HSE gives MgBi2O6 [P-42_1m, no. 113] (remark: doubtful: it includes the strain energy of another functional's geometry) an energy relative to the P42/mnm order of 114.6 meV/atom. WC predicts that PdTa2O6 [P-42_1m, no. 113] (remark: doubtful: it includes the strain energy of another functional's geometry) has an energy relative to the P42/mnm order of 20.46 meV/atom. HSE predicts that Mn6C2O [P-42_1m, no. 113] (remark: doubtful: it includes the strain energy of another functional's geometry) has an energy relative to the P42/mnm order of -46.36 meV/atom. PBEsol+SOC predicts that NiTa2O6 [Cmmm] (remark: not the ground state; doubtful: it includes the strain energy of another functional's geometry) has an energy relative to the P42/mnm order of 47.51 meV/atom.